Calculations on CrV3Zr2 [R-3m, rhombohedral] with mBEEF yield a N(E) within ~0.4 eV of EF of 1.326 states/eV per atom.

With GGA-PBEsol, we obtain for a (110)-oriented film of AuLa3Zn2 (about 8 Å thick, with Hg for the outermost Au) an average nearest-neighbor distance of 3.137 Å, a vertical height h between the lowest and highest atoms of 5.502 Å and a distance from a substituted site to the nearest host atom in the film of 3.245 Å.

With GGA-PBEsol, we obtain for the (100) surface of YbAg2Si2 [I4/mmm] (4.1 Å film) an E_surf of 1.32 J/m2.

Calculations on the (010) Mg2O4Zr surface [C2/m, monoclinic] (5.0 Å film) with MVS yield a VBM depth below vacuum of 4.00 eV.

Calculations on NbRb3S2Te2 [Fmm2, orthorhombic] with HSE06 yield a ΔEf of -1.14 eV per atom.

Calculations on the (010) surface of La6PS5 [C2/m] (12.4 Å film) with r2SCAN+SOC yield a vacuum work function of 2.05 eV.

With rev-vdW-DF2, we obtain for a neutral ruthenium-site vacancy (6-fold site) in La8Pt2Ru3 [P-1, triclinic] (26-atom cell, from the pure elements) (remark: doubtful: it includes the strain energy of another functional's geometry) a formation enthalpy of 0.30 eV.

Calculations on the (100) Al2TiV surface [I4/mmm, tetragonal] (9.6 Å film) with HSE06 yield a N(E) within ~0.2 eV of EF of 0.549 states/eV per atom.

With r2SCAN+SOC, we obtain for gallium-site cadmium in Ga3In2NiY3 [P31m, trigonal] (1 in 9) (remark: doubtful: it includes the strain energy of another functional's geometry) a substitution energy E_sub of 0.37 eV.

With r²SCAN, we obtain for Ni2Si4TiV [I4/mmm, tetragonal] a N(E) within ~0.4 eV of EF of 0.570 states/eV per atom.

Calculations on CsLi2BiBr6 [R-3] with GGA-PBEsol yield a bulk modulus of 12 GPa.

Calculations on a sheet of Hf2NbTe2 [I4/mmm] (2 layers) with LDA yield a vacuum work function of 4.10 eV.

With mBEEF, we obtain for silicon-site rhenium (site 2 of 2) in hexagonal Pd2Si (5.56% Re) a N(E) within ~0.4 eV of EF of 0.252 states/eV per atom.

Calculations on a neutral zinc-site vacancy (4-fold site) in Au4Ba2GaZn3 [P-4m2, tetragonal] (30-atom cell, from the pure elements) with HSE06 (remark: doubtful: it includes the strain energy of another functional's geometry) yield a formation enthalpy of 0.65 eV.

Calculations on a sheet of AsSeCl [P63mc] (2 layers) with rVV10 (remark: doubtful) yield a CBM depth below vacuum of 6.66 eV.

Calculations on the (110) Ga5La4Y surface [P4/mmm, tetragonal] (5.2 Å film) with r2SCAN+SOC yield a vacuum work function of 2.82 eV.

Calculations on the (11-20) CoPdPt2 surface [R-3m, rhombohedral] (4.1 Å film) with GGA-PBEsol yield a vacuum work function of 4.99 eV.

With vdW-DF3-opt1, we obtain for the (10-11) Al2Ge2O8Sr surface [P-3, trigonal] (11.9 Å film) (remark: doubtful: it includes the strain energy of another functional's geometry) an E_surf of 1.18 J/m2.

With r²SCAN, we obtain for zinc-site gallium in PtSrZn [P63/mmc, hexagonal] (1 in 8) (remark: doubtful) a substitution energy E_sub of -0.41 eV.

Calculations on a neutral Ge-on-Pt antisite in PtGaGe [F-43m] (24-atom cell, from the pure elements) with SCAN+rVV10 (remark: doubtful: it includes the strain energy of another functional's geometry) yield a formation enthalpy of 2.25 eV.

With GGA-PBEsol, we obtain for Ag4Au5Pt [P4/mmm, tetragonal] a ΔEf of -0.04 eV per atom.

As measured, AsIn (F-43m) has a formation enthalpy of -56.8 kJ/mol (298 K). Calculations on B1 AsIn with r²SCAN yield a ΔEf of -0.16 eV per atom.

Calculations on iodine-site tellurium in ISSb [C2/m, monoclinic] (1 in 12) with LDA (remark: doubtful: it includes the strain energy of another functional's geometry) yield a substitution energy E_sub of 2.04 eV.

Calculations on Ni2Ru5 [R-3m, rhombohedral] with GGA-PBEsol yield a lowest Γ-point phonon frequency excluding acoustic modes (imaginary reported as negative) of 60.46 cm-1.

With AM05, we obtain for O4SeTe [C2221, orthorhombic] a Voigt–Reuss–Hill shear modulus of 16.92 GPa, a VRH Young's modulus of 42.06 GPa, a highest zone-center phonon frequency of the computed cell of 781.1 cm-1, a Poisson's ratio (Voigt–Reuss–Hill average) of 0.243, a longitudinal wave speed cL in a polycrystal of 3.111 km s⁻¹ and a vt (polycrystal) of 1.813 km s⁻¹.

Calculations on HfSb [P213] with PET-OMat-S (machine-learned potential) yield a longitudinal wave speed cL in a polycrystal of 3.852 km s⁻¹, a vt (polycrystal) of 1.984 km s⁻¹ and an elastic-constant Debye temperature TD of 234.9 K.

Calculations on the (100) AuTaW surface [P4/nmm, tetragonal] (8.2 Å film) with SCAN+rVV10 yield a vacuum work function of 4.39 eV.

With MACE-MPA-0 (machine-learned potential), we obtain for the (100) Cu2InLu2 surface [P4/mbm, tetragonal] (10.9 Å film) an E_surf of 1.12 J/m2.

Calculations on the (110) NiSbTi surface [F-43m, cubic] (10.4 Å film) with GGA-PBEsol yield a calculated bandgap of 0.00 eV.

Calculations on the (110) Cu3S2Tl surface [C2/m, monoclinic] (10.9 Å film) with GGA-PBEsol yield a VBM depth below vacuum of 4.55 eV.

With r²SCAN, we obtain for the (110) Au4Cu5Ni surface [P4/mmm, tetragonal] (8.2 Å film) an E_surf of 1.42 J/m2.

With HSE06, we obtain for Ga2MnO4 [C2/m, monoclinic] (remark: not the ground state) a cell volume per atom of 10.8 Å^3/atom.